[PBEsol ΔSCF on r2SCAN+rVV10 geometries] adsorbate-free W (110) facet, O atom (bonded to H and C, and to W of the surface; donating an H bond to O) of intact adsorbed hexafluoroacetylacetone (enol), adsorbed at an areal density of 0.88/nm² (remark: its lab check passed, but had no case like this): O 1s core-electron binding energy (CEBE) from EF on a scale anchored to one measured line = 532.90 eV
[PBE0-D3(BJ)//ωB97X-D3(BJ)] gaseous Nb(OH)4, name: tetrahydroxoniobium (remark: not checked against measurements): vertical ionization energy = 6.95 eV, adiabatic ionisation potential (AIP) = 5.76 eV, adiabatic electron affinity = 0.21 eV, anion VDE = 1.07 eV
[r2SCAN+rVV10] bare (111) face of copper, reaction [C5H7O2]* + Hf(NMe2)4 → NMe2* + [C5H7O2]Hf(NMe2)3* (Hf(NMe2)4 = tetrakis(dimethylamido)hafnium) at a full inhibitor layer of acetylacetone (enol) (bound by Hacac → C5H7O2* + ½ H2; 2.7 per nm²), 1.48 nm² of surface per supercell (remark: not checked against measurements; a product has no bond to the surface, and might desorb): energy of the adsorbed products relative to the separated reactants = -1.71 eV
[HSE] GaP, point defect Ru_{Ga}: shortest Ru–P separation, defect charge -2 = 2.24 Å, ruthenium displacement from the lattice site in the -2 charge state = 0.19 Å
[GGA-PBEsol] clean 2×1-reconstructed Ge(001) surface, band of the Ge-H stretch of GeH bonded to three Ge (one mode per cell) at the reacting site after the step Si2H6(g) → Si2H5* + H* (at neighbouring atoms of two dimers in one row (bare Ge and bare Ge)), computational cell 2.6 nm² in area (remark: not checked against measurements; the product may have lower forms): per-cell infrared absorption intensity for light polarized normal to the surface = 18 km/mol
[r2SCAN ΔSCF on r2SCAN+rVV10 geometries] hydroxylated α-cristobalite SiO₂(101) (single silanols, 4.9 OH/nm²), Si atom (in C3H9NSi; bonded to N and C, and to O of the surface) of the adsorbed product of the step O-SiMe2(NMe2)* + H → O-SiMe(NMe2)* + CH4 (earlier: SiMe2(NMe2)2 binds at O-H and loses NMe2 as HNMe2), adsorbed at an areal density of 0.61/nm² (remark: its lab check passed, but had no case like this; the product may have lower forms): silicon 2p3/2 ionisation energy referred to the adsorbate-free surface's vacuum level after calibration against a single measured line = 107.01 eV, EB(Si 2p3/2) − EB(substrate Si 2p3/2) = -1.63 eV, initial-state Si 2p3/2 chemical shift referenced to the substrate signal = -1.11 eV, Si 2p3/2 XPS shift due to final-state effects, measured from the substrate's own peak = -0.52 eV
[ωB97M-V without VV10//ωB97X-D3(BJ)] gaseous SiH2(OH2), name: aquadihydridosilicon (remark: not checked against measurements): mean static electronic polarisability = 7.13 Å³
[HSE] GaN, point defect Niᵢ, total magnetic moment 1 μB for q = +1 and 0 μB for q = 0 (remark: from an extrapolated curve; such barriers missed their lab check, and real ones can be far lower): ΔEb for electron capture, q = +1 (classical, from potential energy curves along the configuration coordinate) = 0.00 eV, classical h⁺ capture barrier (CCD curve crossing, q_initial = 0) = 1.31 eV
[HSE] wurtzite-type Al₀.₈₃Sc₀.₁₇N with yttrium substituted on 4.17% of the cation sites, unstressed, disorder represented by a single Al₃₈Sc₈Y₂N₄₈ quasirandom cell (remark: this method missed its lab check): calculated Eg (counting any defect levels) = 4.98 eV
[RPBE] single adatom of Ru on Co(0001) with one quarter of its top-layer sites taken by W (remark: the same calculation in r2SCAN+rVV10 missed its lab check on metal adatoms; functionals disagree on its spin; the added element's arrangement is assumed): E_ads (vs. isolated atom, negative = bound) = -4.726 eV
[PBEsol + Kubo-Greenwood] Al3Sc [Pm-3m], randomly placed interstitial H atoms, 12.0 per 100 lattice sites, begun on the site that a DFT search chose, atoms at rest, averaged over directions (remark: not checked against measurements; the interstitials may not be on their most stable site; another site could change it twofold or more): residual (zero-temperature) resistivity = 20.9 uOhm cm, specific residual resistivity of the defects ρ0/c = 1.7 μΩ cm per % of sites
[r2SCAN-D4//ωB97X-D3(BJ)] gas-phase dissociation InH3(NMe3) → InH2(NMe3) + H (remark: not checked against measurements): bond cleavage energy at 0 K = 3.06 eV
[r2SCAN-D4//ωB97X-D3(BJ)] gas-phase dissociative ionization e⁻ + c-C5F10 → C5F9 (SMILES F[C]1C(F)(F)C(F)(F)C(F)(F)C1(F)F) + F⁺ + 2 e⁻, parent molecule: decafluorocyclopentane: thermochemical reaction threshold ΔE(0 K) = 22.13 eV
[harmonic transition-state theory on r2SCAN+rVV10//rev-vdW-DF2] loss of one I atom from adsorbed BHI to the Mo(321) surface, leaving BH* and I* (remark: the same calculation in rev-vdW-DF2 missed its lab check on barriers): log10 kf(200 °C) in s⁻¹ = 12.4, log10 kf(300 °C) in s⁻¹ = 12.4, log10 kf(400 °C) in s⁻¹ = 12.4, log10 kb (s⁻¹ per site, unit coverages) at 300 °C = -3.3
[transition-state theory on ωB97M-V//r2SCAN+rVV10] OH-terminated amorphous Al₂O₃ (7.2 OH nm⁻²), reaction [C2H3O2]* + Mo(cht)(CO)3 → [C2H3O2]Mo(cht)(CO)2* + CO (Mo(cht)(CO)3 = tricarbonyl(cycloheptatriene)molybdenum) at a full inhibitor layer of acetic acid (bound by AcOH + OH* → C2H3O2* + H2O; 5.4 per nm²), less one molecule per cell,, A = 1.11 nm², P = 10 Pa (remark: not checked against measurements; from a constrained structure, not a true saddle; one patch of a glass that a learned potential made; the reference layer relaxed to a lower form; the slab has a lower form; with estimated vibrations): Arrhenius activation energy of the surface reaction starting from the adsorbed state at 250 °C = 1.74 eV, log10(k/s⁻¹) from the adsorbed state at 250 °C = -4.9, log10 of the rate constant of the reverse reaction in s⁻¹ at 250 °C = 3.9, decadic logarithm of the reaction probability per incident molecule at 250 °C = -14.6
[scalar-relativistic r2SCAN] an isolated pair of neutral Kr and La atoms, lowest electronic state found, spin-unrestricted: net number of unpaired spins at a separation of 0.35 Å = 1, net number of unpaired spins at a separation of 0.4 Å = 3, net number of unpaired spins at a separation of 0.45 Å = 1, net number of unpaired spins at a separation of 0.5 Å = 1, net number of unpaired spins at a separation of 0.6 Å = 7, net number of unpaired spins at a separation of 0.7 Å = 1
[B2GP-PLYP-D3(BJ)//ωB97X-D3(BJ)] gas-phase ion-pair formation e⁻ + MoO2Cl2(OMe2) → MoO2Cl(OMe2)⁺ + Cl⁻ + e⁻ (remark: not checked against measurements): thermochemical reaction threshold ΔE(0 K) = 7.12 eV
[ωB97M-V//ωB97X-D3(BJ)] gas-phase dissociation ZnEt(OiPr)⁺ → Zn(OiPr) + C2H5⁺ (remark: not checked against measurements): ΔE_diss(0 K) = 2.24 eV
[GGA-PBEsol] wurtzite AlN alloyed with Mg and Zr at 16.7% and 16.7% of the cation sites, respectively, (0001)-oriented film at -2% biaxial strain, single Al₃₂Mg₈Zr₈N₄₈ special quasirandom structure (remark: not checked against measurements): piezoelectrically stiffened longitudinal sound velocity along the c axis = 8.79 km s⁻¹
[detailed balance with unit sticking on optB88-vdW//rev-vdW-DF2] HBr adsorbed on the Al-terminated Al₃Ta(110) surface (remark: the same calculation in rev-vdW-DF2 missed its lab check on binding energies): log10 of the rate constant for desorption in s⁻¹ at 200 °C = 10.8, log10 of the rate constant for desorption in s⁻¹ at 300 °C = 11.3, log10 of the rate constant for desorption in s⁻¹ at 400 °C = 11.6
[GGA-PBEsol] WSi2 [I4/mmm], C11b structure, in compression along [110], other stresses relaxed: true compressive stress at 0.8% compression = 3.91 GPa, true compressive stress at 2% compression = 10.1 GPa, true compressive stress at 4% compression = 21.4 GPa, true compressive stress at 6% compression = 33.7 GPa, true compressive stress at 8% compression = 46.8 GPa, true compressive stress at 10% compression = 60.5 GPa
[transition-state theory on r2SCAN+rVV10] amorphous SiBCN with 8 at.% H (Si₂₈B₂₄N₅₄C₈H₁₀ model), one NH3 molecule, site: one cell's bottleneck, ring: 4 Si, 5 B, 9 N, center to nearest atom of undisturbed glass: 1.65 Å, shortest contact: N–H 1.84 Å (remark: not checked against measurements; the glass is a bond-switching model; for the intact gas, which may also react with the glass; a lower path may be missing; uncertain by an order of magnitude or more; a real film may be far more permeable): log10 of that cell's dilute-gas permeability in mol/(m s Pa) at 200 °C = -17.8, log10 of that cell's dilute-gas permeability in mol/(m s Pa) at 400 °C = -17.0
[ωB97M-V//r2SCAN+rVV10] CuI(110) surface, reaction Cu(CO)* + I* → Cu vacancy + CuI(CO)(g) at a top Cu atom (originally bonded to 3 I), periodic surface cell, 1.52 nm² in area (remark: not checked against measurements; includes a rearrangement of the surface; the vacancy's form may be peculiar to r2SCAN+rVV10): energy required for desorption of the etch product = 3.07 eV
[scalar-relativistic ωB97M-V] isolated neutral Cd–Lu atom pair, lowest-energy state found, with respect to the isolated atoms (remark: not checked against measurements): interatomic potential energy U(r) at r = 1.5 Å = 31.65 eV, interatomic potential energy U(r) at r = 1.6 Å = 21.84 eV, interatomic potential energy U(r) at r = 1.8 Å = 10.83 eV, interatomic potential energy U(r) at r = 2 Å = 5.408 eV, interatomic potential energy U(r) at r = 2.2 Å = 2.556 eV, interatomic potential energy U(r) at r = 2.4 Å = 1.049 eV
[rev-vdW-DF2//r2SCAN+rVV10] InF₃(011̄2) surface, reaction In* + 3 F* + SiH4(g) → In vacancy + InHF2(g) + SiH3F(g) at a top In atom (originally bonded to 6 F), periodic surface cell, 1.17 nm² in area (remark: r2SCAN+rVV10 missed its lab check on which materials etch): total reaction energy per atom removed = 3.23 eV
[binary-encounter-Bethe (BEB) theory on Hartree-Fock orbitals with an ωB97M-V threshold] gaseous NBr, name: nitrogen monobromide (remark: not checked against measurements; its ionization threshold is unsure): total electron-impact ionization cross section at 100 eV = 5.11 Å², total electron-impact ionization cross section at 200 eV = 4.01 Å², total electron-impact ionization cross section at 500 eV = 2.33 Å², total electron-impact ionization cross section at 1000 eV = 1.40 Å²
[PBEsol ΔSCF on r2SCAN+rVV10 geometries] adsorbate-free Ir (111) facet, C atom (in C4CrO4; bonded to O and Cr; one of 3 alike) of reacted Cr(CO)6 (split into C4CrO4 (on Ir) and 2 × CO (on Ir)), adsorbed at an areal density of 0.98/nm² (remark: not checked against measurements; other products may be lower): C 1s BE shift (adsorbate-free surface WF added, ref. C bound to O and Cr in Cr(CO)₆ gas) = -2.56 eV
[r2SCAN-D4//PBE0-D3(BJ)] gas-phase reaction Co(dmap)3 → Co(dmap)2 + dmap, dmap: 1-dimethylamino-2-propoxo (remark: not checked against measurements; a ground state's spin is unsure): bond dissociation enthalpy at 298 K = 156.9 kJ/mol
[transition-state theory on HSE06-D3(BJ)//r2SCAN+rVV10] OH-terminated amorphous HfO₂ (6.7 OH nm⁻²), reaction Hf(NMe2)4 → HfC8H24N4(H)* (in which the surface's O-H bond parts, with what it took from the surface in brackets; Hf(NMe2)4 = tetrakis(dimethylamido)hafnium) at a full inhibitor layer of chlorotrimethylsilane (bound by SiMe3Cl + H* → SiC3H9* + HCl; 2.5 per nm²), A = 1.19 nm², P = 10 Pa (remark: not checked against measurements; one patch of a glass that a learned potential made; with estimated vibrations): Arrhenius activation energy of the surface reaction starting from the adsorbed state at 250 °C = 0.47 eV, log10(k/s⁻¹) from the adsorbed state at 250 °C = 6.4, log10 of the gross forward rate per site in s⁻¹ at 250 °C, not corrected for the reverse reaction = -2.2
[ωB97M(2)//PBE0-D3(BJ)] gas-phase reaction Al(C2H5)2(EtCp) → Al(cyclo[C(CH2CH2)CHCHCHCH])(C2H5) + C2H6 (remark: the same calculation in ωB97M-V missed its lab check on main-group barriers): ΔH‡(298 K), single step = 210.6 kJ/mol
[HSE] ordered Hf₀.₅Zr₀.₅O₂ [P1̄], point defect Feᵢ, ordered alloy (remark: a lower state may be missing; less sure for a partly filled d or f shell; a charge may not be stable; the host's gap may be too narrow; this method missed its lab check): charge-state transition level (4+/3+) referenced to the VBM = 0.28 eV, charge-state transition level (4+/3+) under the CBM = 5.17 eV
[r²SCAN] ferroelectric LiTaO3 [R3c], Al on Ta's site (remark: this charge state isn't settled): local magnetic moment on the Al atom in charge state +3, within its PAW sphere = 0.00 μB, local magnetic moment on the Al atom in charge state +1, within its PAW sphere = 0.00 μB